According to HSE, O at an interstitial site in amorphous In-Ga-Zn oxide (In:Ga:Zn = 2:1:1 at. ratio) (site hosting a peroxide (O₂²⁻) unit at defect charge 0, one O lying 2.12 and 2.22 Å from two In, the other 2.01 Å from Zn and 2.16 Å from In, electron chemical potential at the CBM, ½O$_{2}$ reference state) (remark: a learned potential made the glass; not checked against measurements, and a related check on crystals missed; a single hole may be bound too weakly; one site in one model) has a defect formation energy E^f[X^q] for q = -1 of 0.63 eV.
At the HISS level, the F dopant at the O site of amorphous Ga-Zn-O with cation ratio Ga:Zn = 2:1 (site: O, original coordination: 2 Ga (1.81, 1.88 Å) + 1 Zn (1.99 Å), Fermi level: CBM, reference states: ½F$_{2}$ and ½O$_{2}$) (remark: a learned potential made the glass; not checked against measurements; one site in one model; includes a lasting rearrangement of the glass) shows a defect formation energy E^f[X^q] for q = +1 of 0.30 eV.
At the RPBE//rev-vdW-DF2 level, CH$_{2}$CH(CH$_{2}$)NH adsorbate on NiAl(100), Al-terminated (remark: the same calculation in rev-vdW-DF2 missed its lab check) shows a formation energy w.r.t. CH$_{4}$(g) + NH$_{3}$(g) + H$_{2}$(g) of 1.56 eV.
According to RPBE//rev-vdW-DF2, SiCH3 on the Ni/Si-terminated NiSi(010) surface (b < a < c setting) (remark: the same calculation in rev-vdW-DF2 missed its lab check) has a formation energy w.r.t. CH$_{4}$(g) + SiH$_{4}$(g) + H$_{2}$(g) of -0.29 eV.
According to HSE, F at an interstitial site in amorphous In-Zn oxide (In:Zn = 2:1 at. ratio) (mean over 4 sites with 2 In around the defect's anion, Fermi level at the conduction band minimum, against ½F2) (remark: a learned potential made the glass; not checked against measurements) has a defect formation energy E^f[X^q] for q = -1 of -2.82 eV.
According to RPBE//rev-vdW-DF2, TaCp2 adsorbed on N-terminated ε-TaN(10-11) (remark: the same calculation in rev-vdW-DF2 missed its lab check) has a formation energy relative to Ta(s), CH$_{4}$(g) and H$_{2}$(g) of 11.27 eV.
At the HSE level, substitutional nitrogen (N_O) near the interface in an amorphous HfO$_{2}$-on-In$_{3}$GaZn$_{2}$O$_{8}$ stack, both layers amorphous (6.4 Å into the amorphous In3GaZn2O8 from interface 1, at a site bonded to 1 Ga + 2 In + 1 Zn, Fermi level at the VBM of amorphous In3GaZn2O8, against N2 molecules and O2 molecules) (remark: one site in one model; not checked against measurements) shows an E^f (q = 0) of 4.92 eV and an E^f (q = -1) of 6.65 eV.
At the r2SCAN+rVV10//rev-vdW-DF2 level, AlCl3I adsorbed on Al/Cu-terminated θ-CuAl2(101) (remark: the same calculation in rev-vdW-DF2 missed its lab check; some starts fell apart, so it may be short-lived) shows a formation energy taking Al(s), HCl(g), HI(g) and H$_{2}$(g) as the reference states of -5.91 eV.